With PBEsol+SOC, we obtain for Al2NiCo5 (I4/mmm) (remark: doubtful: it includes the strain energy of another functional's geometry) a formation energy referenced to the Pm-3m phases of Ni3Al and Co3Al of -3.777 meV per atom.